DFT results

Formula & Symmetry & System & Method & Result \\
\hline
CsCuHfTe3 & P21/m & - & r2SCAN+rVV10 & volume 32.8 A^3/atom \\
CaThV$_{2}$O$_{8}$ & C2/c, monoclinic & - & r2SCAN+U & bulk modulus 111 GPa \\
Tl5SrTiVS8 & P2 & (110) surface & r2SCAN+rVV10 & surface energy per unit area 0.31 J/m2 \\
LaYO$_{2}$Te (001) surface & I4mm, tetragonal & - & r2SCAN & surface energy per unit area 0.74 J/m2 \\
SiTeS & P3$_{2}$21, trigonal & - & r2SCAN & formation energy from the elements -0.38 eV atom⁻¹ \\
Cu$_{2}$CdSiTe$_{2}$S$_{2}$ & C2, monoclinic & - & r2SCAN & formation energy from the elements -0.40 eV atom⁻¹ \\
BaCuF$_{4}$ & I4/mcm, tetragonal & - & r2SCAN+U & density 4.69 g/cm³; ΔE vs. competing phases 28 meV/atom \\
GeSi2As3 & C2/m & - & r2SCAN+rVV10 & modulus of rigidity (G) 23 GPa; elastic modulus (E) 57 GPa \\